Calculated properties

Compound, Space group, System, Functional, Remark, Result
Ga7AlP2As6, "R3m, rhombohedral", "Fe_{Ga} defect (site 6 of 7), substitution level 1/21", DFT (PBEsol), doubtful: it relaxed to a cell whose proportions differ from the given one's by over 8%, net spin magnetic moment per cell 3.88 Bohr magnetons; maximum local spin moment 2.906 Bohr magnetons
gamma-tellurium dioxide, -, "Co_{Te} defect, substitution level 1/8", LDA+U, -, net spin magnetic moment per cell 5 Bohr magnetons; maximum local spin moment 3.088 Bohr magnetons
BiSb2GaSe6, -, "neutral Sb vacancy (5-fold site) in a sheet, 20-atom cell", DFT (PBEsol), -, net spin magnetic moment per cell 1 Bohr magnetons; maximum local spin moment 0.249 Bohr magnetons
BaBr2 (barium bromide), "P31m, trigonal", "neutral H_{i} defect, 27-atom supercell", PBEsol+D3, -, net spin magnetic moment per cell 1 Bohr magnetons; maximum local spin moment 0.179 Bohr magnetons
KMg2Cd2As3, "R-3m, rhombohedral", "neutral Va_{As} defect (4-fold site), 32-atom supercell", AM05, doubtful, net spin magnetic moment per cell 0.490 Bohr magnetons; maximum local spin moment 0.031 Bohr magnetons
CdZn2Te3, Cc, "Tl substituting for Cd, 1 in 6", HSE06 hybrid DFT, doubtful, net spin magnetic moment per cell 0.500 Bohr magnetons; maximum local spin moment 0.095 Bohr magnetons
Cs2AuMnBr6, "I4/mmm, tetragonal", "neutral Au_{Cs} defect, 30-atom supercell", r2SCAN meta-GGA, -, net spin magnetic moment per cell 12 Bohr magnetons; maximum local spin moment 4.011 Bohr magnetons
Ca2MgO3, "P-3m1, trigonal", "Cu_{Mg} defect, substitution level 1/4", r2SCAN meta-GGA, -, net spin magnetic moment per cell 1 Bohr magnetons; maximum local spin moment 0.615 Bohr magnetons
MnSb4Se7, "C2/m, monoclinic", "neutral O_{i} defect, 36-atom supercell", BEEF-vdW, "not the ground state; doubtful: the moment doesn't fit the electron count, so bands are partly filled on this k-mesh", net spin magnetic moment per cell 13.5 Bohr magnetons; maximum local spin moment 4.178 Bohr magnetons
CsClF6, "R-3, rhombohedral", "neutral F_{i} defect, 24-atom supercell", DFT (PBEsol), -, net spin magnetic moment per cell 1 Bohr magnetons; maximum local spin moment 0.594 Bohr magnetons
MnS2O6F2, P-3, "neutral S vacancy, 33-atom cell", r2SCAN meta-GGA, doubtful, net spin magnetic moment per cell 9 Bohr magnetons
MgCeNi4, "F-43m, cubic", "Cu_{Ni} defect, substitution level 1/32", r2SCAN meta-GGA, doubtful, net spin magnetic moment per cell 0.450 Bohr magnetons; maximum local spin moment 0.102 Bohr magnetons
CoCl3 (cobalt(III) chloride), -, "neutral Va_{Cl} defect in a sheet, 32-atom supercell", N12-SX, -, net spin magnetic moment per cell 3 Bohr magnetons
Fr2PtTe2, Immm, "neutral Pt vacancy, 35-atom cell", MS-PBEl, -, net spin magnetic moment per cell 2 Bohr magnetons; maximum local spin moment 0.219 Bohr magnetons
Rb2GeF6 (rubidium hexafluorogermanate), "P6_3mc, hexagonal", "Ba_{Rb} defect (site 1 of 2), substitution level 1/8", HSE06 hybrid DFT, doubtful: two programs disagree under PBEsol, net spin magnetic moment per cell 1 Bohr magnetons; maximum local spin moment 0.277 Bohr magnetons
In4Al2PAs5, P3m1, "neutral Al-on-As antisite (site 5 of 5), 36-atom cell", r2SCAN meta-GGA, doubtful, net spin magnetic moment per cell 0.249 Bohr magnetons; maximum local spin moment 0.017 Bohr magnetons
Fr4AuCl3, "Cmmm, orthorhombic", "neutral Fr_{i} defect, 32-atom supercell", r2SCAN+D4, doubtful, net spin magnetic moment per cell 0.500 Bohr magnetons; maximum local spin moment 0.032 Bohr magnetons
ordered In0.25Al0.75N, "P2_1, monoclinic", "C_{N} defect (site 1 of 4), substitution level 1/16", DFT-LDA, -, net spin magnetic moment per cell 1 Bohr magnetons; maximum local spin moment 0.530 Bohr magnetons
Cd2Zn3O5, Imm2, "Cu substituting for Zn (site 1 of 2), 1 in 9", r2SCAN+D4, -, net spin magnetic moment per cell 1.003 Bohr magnetons; maximum local spin moment 0.658 Bohr magnetons
MgCd6Te7, R3m, "V substituting for Cd (site 1 of 6), 1 in 18", r2SCAN meta-GGA, -, net spin magnetic moment per cell 3 Bohr magnetons; maximum local spin moment 2.675 Bohr magnetons
BiSF, "Pnma, orthorhombic", "neutral F_{i} defect, 24-atom supercell", TASK, -, net spin magnetic moment per cell 1 Bohr magnetons; maximum local spin moment 0.402 Bohr magnetons
chalcopyrite MgSiAs2, I-42d, "V substituting for Mg, 1 in 10", r2SCAN meta-GGA, -, net spin magnetic moment per cell 3 Bohr magnetons; maximum local spin moment 2.482 Bohr magnetons
ScGaO3, "R3, rhombohedral", "Sn_{Sc} defect (site 1 of 2), substitution level 1/8", DFT-LDA, -, net spin magnetic moment per cell 0.925 Bohr magnetons; maximum local spin moment 0.271 Bohr magnetons
NaTl2MnCl6, "I4/m, tetragonal", "neutral Tl_{i} defect, 30-atom supercell", r2SCAN meta-GGA, -, net spin magnetic moment per cell 13 Bohr magnetons; maximum local spin moment 4.467 Bohr magnetons